DFT results

Formula; Space group; Case; Theory; Calculated energy gap [eV]; experiment
MgGeP2O8; C2/m; -; r²SCAN+rVV10; 4.3; -
magnesium orthovanadate; Cmce, #64; +1% biaxial (001) strain at constant perpendicular cell length; hybrid DFT (HSE06); 5.1; unstrained Mg3V2O8 (Cmce): optical gap 3.85 eV (fundamental absorption boundary, optical absorption)